{"compound": "Ir(111) surface with a 1/4 ML (2×2) oxygen overlayer in fcc hollow sites", "system": "S atom (bonded to C, and to Ir of the surface) of intact adsorbed COS, adsorbed at a surface density of 0.98 × 10¹⁴ per cm²", "method": "r2SCAN ΔSCF on r2SCAN+rVV10 geometries", "remark": "not checked against measurements; at best metastable, as a reacted form is lower", "ΔE_B(S 2p3/2) relative to C-bonded S in COS gas with the surface's pre-adsorption work function added [eV]": -3.81, "S 2p3/2 binding-energy shift excluding final-state relaxation, relative to S bound to C in gaseous COS and aligned to the vacuum level by adding the adsorbate-free work function [eV]": 0.37, "electronic relaxation part of the work-function-corrected sulfur 2p3/2 XPS shift vs. S attached to C in COS vapour (Φ of the adsorbate-free surface added) [eV]": -4.18}
{"compound": "clean surface of Al2O3 in the amorphous phase", "system": "S atom (in SH; bonded to H, and to Al of the surface) of reacted H2S (split into SH (on Al) and H (on O)), adsorbed at a surface density of 0.90 × 10¹⁴ per cm²", "method": "r2SCAN ΔSCF on r2SCAN+rVV10 geometries", "remark": "not checked against measurements; one small patch, and a learned potential made the glass; other products may be lower", "ΔE_B(S 2p3/2) relative to S bound to 2 H in H2S(g) [eV]": -2.54, "initial-state S 2p3/2 chemical shift referenced to S bonded to 2 H atoms in the free H2S molecule [eV]": -0.97, "screening contribution to the S 2p3/2 binding energy shift with respect to S bound to 2 H atoms in gaseous H2S [eV]": -1.57}
{"compound": "bare Si(100) in the p(2×2) buckled-dimer reconstruction", "system": "S atom (in FS; bonded to F, and to Si of the surface) of reacted SF4 (split into FS (on Si) and 3 × F (on Si)), adsorbed at a surface density of 0.85 × 10¹⁴ per cm²", "method": "HSE06 ΔSCF on r2SCAN+rVV10 geometries", "remark": "not checked against measurements; other products may be lower; less sure, as electrons probably drifted into a level that the hole pulls down", "ΔE_B(S 2p3/2) relative to S bound to 4 F in SF4(g) [eV]": -9.55}
{"compound": "half-monolayer (2×1) phase of O in triply coordinated sites on Mo(110)", "system": "S atom (bonded to H and C, and to 2 Mo of the surface) of intact adsorbed EtSH, adsorbed at a surface density of 0.89 × 10¹⁴ per cm²", "method": "r2SCAN ΔSCF on r2SCAN+rVV10 geometries", "remark": "not checked against measurements; at best metastable, as a reacted form is lower", "core-level S 2p3/2 binding-energy shift (relative to S bonded to H and C in gaseous EtSH, after adding the adsorbate-free surface's work function) [eV]": -0.20, "initial-state part of the S 2p3/2 shift (relative to S bonded to H and C in gaseous EtSH, after adding the adsorbate-free surface's work function) [eV]": 3.03, "final-state (screening) part of the S 2p3/2 shift (relative to S bonded to H and C in gaseous EtSH, after adding the adsorbate-free surface's work function) [eV]": -3.23}
{"compound": "Ru(0001), with a quarter layer of O in hcp hollows (2×2)", "system": "S atom (bonded to 3 Ru of the surface) of reacted COS (split into CO (on Ru) and S (on Ru)), coverage 0.99 per nm²", "method": "PBEsol ΔSCF on r2SCAN+rVV10 geometries", "remark": "not checked against measurements; other products may be lower", "ΔE_B(S 2p3/2) relative to C-bonded S in COS gas with the surface's pre-adsorption work function added [eV]": -3.78}
{"compound": "pristine W(110)", "system": "S atom (in FS; bonded to F, and to 3 W of the surface) of reacted SF6 (split into FS (on W) and 5 × F (on W)), adsorbed at a surface density of 0.88 × 10¹⁴ per cm²", "method": "r2SCAN ΔSCF on r2SCAN+rVV10 geometries", "remark": "not checked against measurements; other products may be lower", "ΔBE(S 2p3/2) vs. S bonded to 6 F in gas-phase SF6, after adding the work function Φ of the adsorbate-free surface [eV]": -12.46, "initial-state S 2p3/2 binding energy shift (vs. S bound to 6 F in gaseous SF6, work function of the adsorbate-free surface added) [eV]": -8.04, "screening contribution to the S 2p3/2 binding energy shift with respect to S bound to 6 F in gaseous SF6, with the work function of the adsorbate-free surface added [eV]": -4.42}
{"compound": "monoclinic ZrO2(-111) hydroxylated to 4.5 bridged OH groups/nm²", "system": "S atom (in C2H5S; bonded to C, and to Zr of the surface; accepting 2 H bonds from O) of reacted EtSH (split into C2H5S (on Zr) and H (on O)), adsorbed at a surface density of 0.75 × 10¹⁴ per cm²", "method": "PBEsol ΔSCF on r2SCAN+rVV10 geometries", "remark": "not checked against measurements; other products may be lower", "S 2p3/2 binding energy minus that of S attached to H and C in gaseous CH3CH2SH [eV]": -3.06}
{"compound": "pristine Rh(111)", "system": "S atom (in C4H4S; bonded to C, and to 2 Rh of the surface) of reacted thiophene (rearranged), adsorbed at a surface density of 1.01 × 10¹⁴ per cm²", "method": "r2SCAN ΔSCF on r2SCAN+rVV10 geometries", "remark": "not checked against measurements; other products may be lower", "core-level S 2p3/2 binding-energy shift (relative to S bonded to 2 C in gaseous thiophene, after adding the adsorbate-free surface's work function) [eV]": -2.35, "initial-state part of the S 2p3/2 shift (relative to S bonded to 2 C in gaseous thiophene, after adding the adsorbate-free surface's work function) [eV]": 1.20, "final-state (screening) part of the S 2p3/2 shift (relative to S bonded to 2 C in gaseous thiophene, after adding the adsorbate-free surface's work function) [eV]": -3.55}